First-principles data

formula	system	theory	remark	result
a-InGaZnO4 at a low density of 5.53 g/cm³	O atom (bonded to 2 In and 1 Zn; 2.98 Å from the defect) at interstitial H (charge -1; as H on metal; nearest metals In at 1.9 Å, In at 2.3 Å, Ga at 3.2 Å, In at 3.2 Å and In at 3.3 Å)	LAK on r²SCAN geometries	such values missed their lab check; a learned potential made the glass; usually not the lowest form at this charge	C_Q (e²qQ/h) of ¹⁷O -2.51 MHz
amorphous In-Ga oxide (In:Ga = 1:2)	O atom (bonded to 3 Ga at 1.82 to 1.91 Å), defect-free, quenched sample 1	r²SCAN with semicore states	such values missed their lab check; a learned potential made the glass	C_Q (e²qQ/h) of ¹⁷O 5.69 MHz
amorphous In-Ga-Zn-O (In:Ga:Zn = 4:2:3)	O atom (bonded to 1 In, 1 Ga and 1 Zn; to 1 In and 2 Ga without the defect; 1.88 Å from the defect) at an O vacancy (charge +2; the missing O was bonded to 2 In, 1 Ga and 1 Zn; nearest metals Ga at 2.0 Å, In at 2.1 Å, In at 2.5 Å, Zn at 2.6 Å and Zn at 3.2 Å)	LAK on r²SCAN geometries	such values missed their lab check; a learned potential made the glass; the sign means little, as η is near 1	C_Q (e²qQ/h) of ¹⁷O 3.86 MHz
amorphous In-Ga-Zn oxide (In:Ga:Zn = 2:1:2)	O atom (bonded to 1 In, 1 Ga and 1 Zn; to 2 In, 1 Ga and 1 Zn without the defect; 3.06 Å from the defect) at an O vacancy (charge +2; the missing O was bonded to 2 In, 1 Ga and 1 Zn; nearest metals Zn at 2.0 Å, Ga at 2.4 Å, In at 2.4 Å, In at 2.4 Å and Zn at 3.2 Å)	HSE06 on r²SCAN geometries	such values missed their lab check; a learned potential made the glass; includes a lasting rearrangement of the glass	C_Q (e²qQ/h) of ¹⁷O 2.70 MHz
amorphous In-Zn oxide (In:Zn = 1:3)	O atom (bonded to 3 In and 1 Zn; to 2 In and 1 Zn without the defect; 3.57 Å from the defect) at an O vacancy (charge +2; the missing O was bonded to 4 In; nearest metals In at 2.2 Å, In at 2.5 Å, In at 2.6 Å, In at 2.6 Å and Zn at 2.9 Å)	DFT (r2SCAN)	such values missed their lab check; a learned potential made the glass	C_Q (e²qQ/h) of ¹⁷O -2.36 MHz; EFG tensor asymmetry 0.25
amorphous In-Ga-Zn-O (In:Ga:Zn = 5:1:3)	O atom (bonded to 1 In, 1 Ga and 1 Zn at 1.86 to 2.13 Å), defect-free, quenched sample 4	HSE06 on r²SCAN geometries	such values missed their lab check; a learned potential made the glass	C_Q (e²qQ/h) of ¹⁷O 4.94 MHz
amorphous In-Ga-Zn-O (In:Ga:Zn = 2:2:1)	O atom (bonded to 1 In, 1 Ga and 2 Zn at 1.87 to 2.25 Å), defect-free, quenched sample 6	r²SCAN with semicore states	such values missed their lab check; a learned potential made the glass	C_Q (e²qQ/h) of ¹⁷O -2.68 MHz
amorphous In-Ga-Zn oxide (In:Ga:Zn = 2:1:3)	O atom (bonded to 1 In, 1 Ga and 2 Zn at 1.88 to 2.17 Å), defect-free, quenched sample 2	LAK on r²SCAN geometries	such values missed their lab check; a learned potential made the glass	C_Q (e²qQ/h) of ¹⁷O -3.89 MHz
amorphous In-Ga-Zn-O (In:Ga:Zn = 2:1:1)	O atom (bonded to 2 In and 1 Ga; 3.77 Å from the defect) at an O vacancy (charge +2; the missing O was bonded to 2 In and 1 Ga; nearest metals In at 2.2 Å, Ga at 2.9 Å, Zn at 3.2 Å, In at 3.4 Å and Ga at 3.8 Å)	LAK on r²SCAN geometries	such values missed their lab check; a learned potential made the glass	C_Q (e²qQ/h) of ¹⁷O 5.06 MHz
amorphous In-Ga-Zn-O (In:Ga:Zn = 2:3:1)	O atom (bonded to 3 Ga at 1.86 to 1.91 Å), defect-free, quenched sample 1	r²SCAN with semicore states	such values missed their lab check; a learned potential made the glass	C_Q (e²qQ/h) of ¹⁷O 5.10 MHz
amorphous Ga2O3	O atom (bonded to 3 Ga; 2.90 Å from the defect) at an O vacancy (charge 0; the missing O was bonded to 4 Ga; nearest metals Ga at 1.4 Å, Ga at 2.0 Å, Ga at 2.1 Å, Ga at 2.2 Å and Ga at 3.4 Å)	DFT (r2SCAN)	such values missed their lab check; a learned potential made the glass	C_Q (e²qQ/h) of ¹⁷O 4.83 MHz; EFG tensor asymmetry 0.56
amorphous oxide of In and Ga in the atomic ratio 1:1	O atom (bonded to 4 In; 2.42 Å from the defect) at an O vacancy (charge 0; the missing O was bonded to 4 In; nearest metals In at 1.7 Å, In at 2.1 Å, In at 2.5 Å, In at 2.6 Å and Ga at 3.8 Å)	LAK on r²SCAN geometries	such values missed their lab check; a learned potential made the glass; includes a lasting rearrangement of the glass; the sign means little, as η is near 1	C_Q (e²qQ/h) of ¹⁷O -2.31 MHz